Computed values

formula	system	theory	remark	result
amorphous InGaZnO4 of low density (5.24 g/cm³)	O atom (bonded to 2 Ga; 2.86 Å from the defect) at an O vacancy holding one H (charge +1; as H on metal; the missing O was bonded to 1 In, 1 Ga and 1 Zn; nearest metals Zn at 1.8 Å, In at 2.0 Å, Ga at 2.8 Å, Zn at 3.0 Å and Zn at 3.3 Å)	HSE06 on r2SCAN geometries	such values missed their lab check; a learned potential made the glass; the structure isn't a minimum in HSE06	electric quadrupole coupling constant C_Q of the O-17 nucleus 5.13 MHz
amorphous In-Ga-Zn oxide (In:Ga:Zn = 2:2:1)	O atom (bonded to 2 In, 1 Ga and 1 Zn at 1.90 to 2.19 Å), defect-free, quenched sample 5	LAK on r2SCAN geometries	such values missed their lab check; a learned potential made the glass	electric quadrupole coupling constant C_Q of the O-17 nucleus 1.74 MHz
amorphous In-Zn oxide (In:Zn = 1:3)	O atom (bonded to 3 In and 1 Zn; 3.59 Å from the defect) at an O vacancy holding one H (charge -1; as H on metal; the missing O was bonded to 1 In and 3 Zn; nearest metals Zn at 2.0 Å, Zn at 2.1 Å, Zn at 2.4 Å, In at 2.5 Å and Zn at 3.1 Å)	LAK on r2SCAN geometries	such values missed their lab check; a learned potential made the glass; it may ionize in a larger cell; metals trap two of the electrons, and in HSE06 such forms are almost never as stable as charge +1; includes a lasting rearrangement of the glass	electric quadrupole coupling constant C_Q of the O-17 nucleus 2.82 MHz
amorphous InGaZnO_x (In/Ga/Zn molar ratio 1/3/2)	O atom (bonded to 1 In, 1 Ga and 1 Zn; 2.62 Å from the defect) at an O vacancy holding two H (charge 0; as two H on metals; the missing O was bonded to 2 Ga and 1 Zn; nearest metals Ga at 1.9 Å, Ga at 2.0 Å, Zn at 2.2 Å, Ga at 3.1 Å and Ga at 3.2 Å)	LAK on r2SCAN geometries	such values missed their lab check; a learned potential made the glass	electric quadrupole coupling constant C_Q of the O-17 nucleus 4.39 MHz
amorphous In-Zn mixed oxide with a molar In-to-Zn ratio of 1:1	O atom (bonded to 4 In; 3.21 Å from the defect) at interstitial H (charge -1; as a hydroxyl; nearest metals In at 2.6 Å, In at 2.6 Å, Zn at 2.7 Å, In at 2.7 Å and Zn at 2.7 Å)	HSE06 on r2SCAN geometries	such values missed their lab check; a learned potential made the glass; the structure isn't a minimum in HSE06; it may ionize in a larger cell; metals trap two of the electrons, and in HSE06 such forms are almost never as stable as charge +1; includes a lasting rearrangement of the glass	electric quadrupole coupling constant C_Q of the O-17 nucleus -1.85 MHz
amorphous InGaZnO_x (In/Ga/Zn molar ratio 2/1/1)	O atom (bonded to 2 In, 1 Ga and 1 Zn at 1.87 to 2.43 Å), no defects, quench #3	LAK on r2SCAN geometries	such values missed their lab check; a learned potential made the glass	electric quadrupole coupling constant C_Q of the O-17 nucleus -2.48 MHz
In₂O₃ with an amorphous structure	O atom (bonded to 4 In; 3.10 Å from the defect) at interstitial H (charge -1; as a hydroxyl; nearest metals In at 2.6 Å, In at 2.7 Å, In at 2.7 Å, In at 2.8 Å and In at 2.9 Å)	HSE06 on r2SCAN geometries	such values missed their lab check; a learned potential made the glass; it may ionize in a larger cell; metals trap two of the electrons, and in HSE06 such forms are almost never as stable as charge +1	electric quadrupole coupling constant C_Q of the O-17 nucleus 3.60 MHz
amorphous Ga-Zn mixed oxide with a molar Ga-to-Zn ratio of 1:2	O atom (neighbours Ga at 1.82 Å (which has 4 O), Zn at 1.93 Å (4 O), Zn at 1.93 Å (4 O); 3.33 Å from the defect) at an O vacancy holding one H (charge +1; as H on metal; the missing O was bonded to 1 Ga and 3 Zn; nearest metals Ga at 1.8 Å, Zn at 1.9 Å, Zn at 2.4 Å, Zn at 3.0 Å and Zn at 3.2 Å)	LAK on r2SCAN geometries	such values missed their lab check; a learned potential made the glass; the sign means little, as η is near 1	electric quadrupole coupling constant C_Q of the O-17 nucleus -4.12 MHz; quadrupole asymmetry parameter η 0.98
amorphous InGaZnO_x (In/Ga/Zn molar ratio 10/1/1)	O atom (bonded to 4 In; 2.72 Å from the defect) at an O vacancy (charge 0; the missing O was bonded to 4 In; nearest metals In at 1.9 Å, In at 2.1 Å, In at 2.3 Å, In at 2.3 Å and In at 3.4 Å)	r²SCAN	such values missed their lab check; a learned potential made the glass	electric quadrupole coupling constant C_Q of the O-17 nucleus -2.20 MHz; quadrupole asymmetry parameter η 0.48
amorphous InGaZnO_x (In/Ga/Zn molar ratio 5/1/6)	O atom (bonded to 2 In and 1 Zn at 1.95 to 2.07 Å), no defects, quench #1	r²SCAN	such values missed their lab check; a learned potential made the glass	electric quadrupole coupling constant C_Q of the O-17 nucleus 3.85 MHz; quadrupole asymmetry parameter η 0.48
amorphous In-Ga-Zn oxide (In:Ga:Zn = 1:2:1)	O atom (bonded to 3 In and 1 Zn; 2.92 Å from the defect) at an O vacancy holding one H (charge -1; as H on metal; the missing O was bonded to 1 In, 2 Ga and 1 Zn; nearest metals Ga at 1.8 Å, In at 2.0 Å, In at 2.2 Å, Zn at 2.5 Å and In at 3.2 Å)	r²SCAN	such values missed their lab check; a learned potential made the glass; the structure isn't a minimum in HSE06; metals trap two of the electrons, and in HSE06 such forms are almost never as stable as charge +1	electric quadrupole coupling constant C_Q of the O-17 nucleus -3.49 MHz; quadrupole asymmetry parameter η 0.62
amorphous InGaZnO_x (In/Ga/Zn molar ratio 2/1/2)	O atom (bonded to 3 In and 1 Zn; 3.22 Å from the defect) at an O vacancy (charge +2; the missing O was bonded to 1 In and 2 Ga; nearest metals Ga at 2.6 Å, In at 2.7 Å, Ga at 2.8 Å, Zn at 3.3 Å and Ga at 3.3 Å)	HSE06 on r2SCAN geometries	such values missed their lab check; a learned potential made the glass	electric quadrupole coupling constant C_Q of the O-17 nucleus 3.33 MHz
amorphous InGaZnO_x (In/Ga/Zn molar ratio 4/1/1)	O atom (neighbours Zn at 1.98 Å (which has 5 O), In at 2.13 Å (4 O), In at 2.16 Å (6 O), In at 2.22 Å (6 O); 2.96 Å from the defect) at an O vacancy (charge 0; the missing O was bonded to 2 In, 1 Ga and 1 Zn; nearest metals Ga at 1.3 Å, In at 2.0 Å, In at 2.4 Å, Zn at 2.5 Å and In at 3.5 Å)	HSE06 on r2SCAN geometries	such values missed their lab check; a learned potential made the glass	electric quadrupole coupling constant C_Q of the O-17 nucleus -1.89 MHz; quadrupole asymmetry parameter η 0.41
amorphous InGaZnO_x (In/Ga/Zn molar ratio 1/1/2)	O atom (bonded to 1 In, 1 Ga and 2 Zn at 1.83 to 2.22 Å), no defects, quench #5	HSE06 on r2SCAN geometries	such values missed their lab check; a learned potential made the glass	electric quadrupole coupling constant C_Q of the O-17 nucleus -3.14 MHz
amorphous In-Ga-Zn oxide (In:Ga:Zn = 4:2:3)	O atom (bonded to 2 In and 1 Ga at 1.87 to 2.16 Å), defect-free, quenched sample 6	r2SCAN with semicore states	such values missed their lab check; a learned potential made the glass	electric quadrupole coupling constant C_Q of the O-17 nucleus 4.58 MHz
amorphous Ga-Zn mixed oxide with a molar Ga-to-Zn ratio of 5:1	O atom (bonded to 3 Ga at 1.88 to 1.96 Å), no defects, quench #2	r2SCAN with semicore states	such values missed their lab check; a learned potential made the glass	electric quadrupole coupling constant C_Q of the O-17 nucleus 6.08 MHz
amorphous In-Zn oxide (In:Zn = 2:1)	O atom (bonded to 3 In at 2.04 to 2.15 Å), defect-free, quenched sample 1	LAK on r2SCAN geometries	such values missed their lab check; a learned potential made the glass	electric quadrupole coupling constant C_Q of the O-17 nucleus 4.20 MHz
amorphous InGaZnO_x (In/Ga/Zn molar ratio 3/1/2)	O atom (bonded to 1 In, 1 Ga and 1 Zn; 2.84 Å from the defect) at an O vacancy (charge +2; the missing O was bonded to 1 In and 3 Zn; nearest metals Zn at 2.2 Å, In at 2.3 Å, Zn at 2.5 Å, Zn at 2.5 Å and Zn at 3.4 Å)	LAK on r2SCAN geometries	such values missed their lab check; a learned potential made the glass	electric quadrupole coupling constant C_Q of the O-17 nucleus 4.41 MHz
amorphous InGaZnO_x (In/Ga/Zn molar ratio 1/3/6)	O atom (bonded to 2 In and 2 Zn at 1.94 to 2.21 Å), no defects, quench #1	HSE06 on r2SCAN geometries	such values missed their lab check; a learned potential made the glass; the sign means little, as η is near 1	electric quadrupole coupling constant C_Q of the O-17 nucleus -1.51 MHz
amorphous In-Ga mixed oxide with a molar In-to-Ga ratio of 1:5	O atom (bonded to 1 In and 2 Ga; 2.80 Å from the defect) at interstitial H (charge -1; as H on metal; nearest metals Ga at 1.5 Å, Ga at 2.5 Å, In at 2.5 Å, Ga at 3.0 Å and Ga at 3.2 Å)	HSE06 on r2SCAN geometries	such values missed their lab check; a learned potential made the glass; usually not the lowest form at this charge; includes a lasting rearrangement of the glass	electric quadrupole coupling constant C_Q of the O-17 nucleus 6.53 MHz
amorphous In-Ga mixed oxide with a molar In-to-Ga ratio of 3:1	O atom (bonded to 3 In; to 4 In without the defect; 3.55 Å from the defect) at interstitial H (charge -1; as a hydroxyl; nearest metals In at 2.6 Å, In at 2.7 Å, In at 2.8 Å, In at 2.9 Å and In at 3.1 Å)	r²SCAN	such values missed their lab check; a learned potential made the glass; it may ionize in a larger cell; metals trap two of the electrons, and in HSE06 such forms are almost never as stable as charge +1	electric quadrupole coupling constant C_Q of the O-17 nucleus 4.67 MHz; quadrupole asymmetry parameter η 0.65